With DFT-PBE, we obtain for ordered GeS0.5Se1.5 (space group C2) (uniaxial strain ∥ [001]: +1.6%) a volume per atom of 29 Å3/atom. With DFT-PBE, we obtain for Fe3Ni5 (space group Pmm2) (-1% biaxial strain in the (001) plane) a volume per atom of 11 Å3/atom. With WC, we obtain for YCd2Ge2 (space group P-3m1) an electronic DOS in a window of about ±0.2 eV centered on the Fermi energy of 0.362 states/eV per atom. Calculations on La2ScAlO6 (space group P4/mmm) with DFT-PBE yield a hole effective mass (harmonic mean over directions) of 0.764 mₑ. Calculations on an atomically thin sheet of Sn3WS4Se4 with DFT-PBE (remark: doubtful) yield a WF of 5.3 eV. With PW91, we obtain for Tl3BiSe3 (space group R3m) a calculated bandgap energy of 1.0 eV. Calculations on Rb2NaCo3F12 (space group C2/m) with PBE+U yield a largest on-site spin moment of 3.260 Bohr magnetons. Calculations on GaSb3As4 (space group R3m) (keeping the GaAl3As4 lattice) with DFT (LDA) yield an electronic DOS in a window of about ±0.2 eV centered on the Fermi energy of 0.384 states/eV per atom. With DFT-PBEsol, we obtain for Pb2Ir2O5 (space group P4/mmm) a net spin moment of 0.2 μB/atom. With HSE06@PBE, we obtain for PbSiC2 (space group P3m1) a calculated lowest direct band-gap energy E_dir of 1.111 eV. With SevenNet-0 (machine-learned potential), we obtain for Mg2CdWO6 (space group Imm2) a volume per atom of 16 Å3/atom. With PET-OMat-S (machine-learned potential), we obtain for Cd2Hg6S5Se3 (space group P3m1) (remark: without LO-TO splitting) an ω_max(Γ) of 259 cm^-1.